{"compound": "Mg3CdSn2O8", "space_group": "Imm2", "system": "neutral Cd-on-Mg antisite (6-fold site), 28-atom cell, from the pure elements", "method": "DFT (PBEsol)", "defect formation energy [eV]": 3.8}
{"compound": "ZnN6", "space_group": "C2", "method": "DFT (PBEsol)", "volume [Å³ per atom]": 14}
{"compound": "CaMgZn2Se4", "space_group": "Amm2", "method": "WC", "volume [Å³ per atom]": 28}
{"compound": "Ca2Pd3Si", "space_group": "R-3m", "system": "Ga_Si center, 1 out of 4", "method": "r2SCAN meta-GGA", "lattice constant a [Å]": 5.607, "lattice constant c [Å]": 12.11, "mean distance from the doped site to its 6 nearest neighbours [Å]": 2.636, "change in volume per atom [%]": 0.752}
{"compound": "Co5CuAl6", "space_group": "Cmmm", "system": "(010) surface, 6.1 Å film", "method": "SevenNet-l3i5 (machine-learned potential)", "surface energy [J/m²]": 1.7}
{"compound": "CuAl7", "space_group": "Cm", "system": "In_Al center (next to 8 Al and 4 Cu), 1 out of 42", "method": "r2SCAN+SOC", "density of states within about 0.4 eV of the Fermi level [states/eV per atom]": 0.336}
{"compound": "In6GaN7", "space_group": "R-3", "system": "neutral H_i center, calculated in a cell of 28 atoms", "method": "HSE06 hybrid DFT", "theoretical widest gap near the Fermi level [eV]": 0.984, "theoretical gap between filled and empty levels [eV]": 0.000}
{"compound": "Ag9Cu", "space_group": "P4/m", "method": "MACE-MPA-0 (machine-learned potential)", "volume [Å³ per atom]": 17}
{"compound": "LaIr2Ga2", "space_group": "I4/mmm", "method": "HISS", "density of states within about 0.4 eV of the Fermi level [states/eV per atom]": 0.343}
{"compound": "Ba3Hf2MnO9", "space_group": "P-3m1", "method": "rMS-RPBEl", "energy of formation [eV per atom]": -2.9}
{"compound": "(010)-oriented Pt4Pd3 surface", "space_group": "Immm", "system": "3.9-Å-thick slab", "method": "DFT-LDA", "work function [eV]": 5.7}
{"compound": "Cu2Ga2TeS3", "space_group": "C2", "method": "HSE06 hybrid DFT", "onset of strong absorption (10 per μm) [eV]": 2.821, "reflectance at 589 nm [%]": 25.69, "refractive index at 589 nm": 3.045, "extinction coefficient at 589 nm": 0.170, "refractive index at 193 nm": 2.645, "extinction coefficient at 193 nm": 1.785}
{"compound": "La2Ir4GeAs3", "space_group": "P-4m2", "system": "Ga substituting for Ge, 1 in 4", "method": "r2SCAN+SOC", "substitution energy [eV]": 0.0}
{"compound": "La2ZrPd9", "space_group": "P4/mmm", "system": "neutral Zr_La center, 24-site supercell, all Δμ = 0 relative to the elemental phases", "method": "OFR2", "remark": "doubtful: it includes the strain energy of another functional's geometry", "defect formation energy [eV]": 0.2}
{"compound": "Hf3S2SeTe3", "space_group": "Cm", "system": "neutral V_Hf center (next to 3 S, 2 Se and 1 Te), 27-site supercell, all Δμ = 0 relative to the elemental phases", "method": "rVV10", "remark": "doubtful: the cell, or its vacuum, may be too small for this result", "defect formation energy [eV]": 4.8}
{"compound": "Ba2CdH6", "space_group": "I4/mmm", "system": "Zn substituting for Cd, 1 in 5", "method": "r2SCAN+SOC", "substitution energy [eV]": -0.4}
{"compound": "Sr2RhPd3In4", "space_group": "C222", "system": "Hg_In center (site 2 of 3), 1 out of 12", "method": "r2SCAN meta-GGA", "lattice constant a [Å]": 6.459, "lattice constant b [Å]": 6.482, "lattice constant c [Å]": 11.03, "mean distance from the doped site to its 4 nearest neighbours [Å]": 2.786, "change in volume per atom [%]": -0.054}
{"compound": "distrontium silicide (Sr2Si)", "space_group": "Pnma", "system": "(110)-oriented surface, 8.6-Å-thick slab", "method": "DFT (PBEsol)", "mean distance to the nearest neighbour [Å]": 3.077, "distance between the film's outermost nuclei [Å]": 7.334, "shortest distance between two atoms [Å]": 3.011}
{"compound": "Ca3MgO12", "space_group": "C2", "method": "HSE06 hybrid DFT", "mean distance from Ca to its 12 nearest neighbours [Å]": 2.629, "mean distance from Mg to its 12 nearest neighbours [Å]": 2.498}
{"compound": "(001)-oriented In2ZrCl6 surface", "space_group": "C2/m", "system": "11.5-Å-thick slab", "method": "r2SCAN meta-GGA", "remark": "doubtful: it includes the strain energy of another functional's geometry", "surface energy [J/m²]": 0.0}
{"compound": "VTlF2", "system": "thin (11-20)-oriented layer, approximately 10 Å thick, indexed in the ordered unit cell, with In on the outermost Tl sites", "method": "WC", "work function [eV]": 3.0}
{"compound": "Nb3S4", "space_group": "P63/m", "system": "N_S center (6-fold site), 1 out of 16", "method": "r2SCAN+D3(BJ)-ATM", "substitution energy [eV]": 1.5}
{"compound": "(11-20)-oriented CsAcTe2 surface", "space_group": "R-3m", "system": "7.2-Å-thick slab", "method": "r2SCAN+D4+SOC", "remark": "doubtful: it includes the strain energy of another functional's geometry", "surface energy [J/m²]": 0.5}
{"compound": "(010)-oriented MnFe3Co surface", "space_group": "Cmmm", "system": "9.9-Å-thick slab", "method": "r2SCAN meta-GGA", "remark": "doubtful", "surface energy [J/m²]": 2.7}
{"compound": "Rh8Sn", "space_group": "I4/mmm", "method": "optPBE-vdW", "remark": "doubtful: it includes the strain energy of another functional's geometry", "energy of formation [eV per atom]": 0.0}
{"compound": "Ba3NbCr2O9", "space_group": "P-3m1", "system": "neutral Cr vacancy, 30-atom cell", "method": "HSE06 hybrid DFT", "density of states within about 0.4 eV of the Fermi level [states/eV per atom]": 0.036, "spin polarisation near the Fermi level [%]": -6.62, "net spin moment of the cell [μB]": 2, "largest spin moment on one atom [μB]": 2.446}
{"compound": "Cu2HgSiSeTe3", "space_group": "Cm", "system": "(010) surface, 4.3 Å film", "method": "DFT-LDA", "remark": "doubtful: it includes the strain energy of another functional's geometry", "surface energy [J/m²]": 0.5}
{"compound": "La2Pd6Al", "space_group": "P-3m1", "system": "(10-10) surface, 14.9 Å film", "method": "HSE06 hybrid DFT", "theoretical band gap [eV]": 0.0}
{"compound": "(110)-oriented Mg4GaSn5 surface", "space_group": "P4/mmm", "system": "7.1-Å-thick slab", "method": "r2SCAN+D3(BJ)-ATM", "work function [eV]": 4.0}
{"compound": "Pd9Al2Bi", "space_group": "P4/mmm", "system": "Cu_Pd center (site 1 of 4), 1 out of 36", "method": "HSE06 hybrid DFT", "density of states within about 0.4 eV of the Fermi level [states/eV per atom]": 0.373}
{"compound": "MoV3Se8", "space_group": "Pm", "system": "neutral V vacancy (site 1 of 3), 24-atom cell, from the pure elements", "method": "MACE-MPA-0 (machine-learned potential)", "remark": "doubtful: it includes the strain energy of another functional's geometry", "defect formation energy [eV]": 3.4}
{"compound": "Y2PtIn", "system": "thin (110)-oriented layer, approximately 10 Å thick, indexed in the ordered unit cell, with Al on the outermost In sites", "method": "rev-vdW-DF2", "theoretical band gap [eV]": 0.0}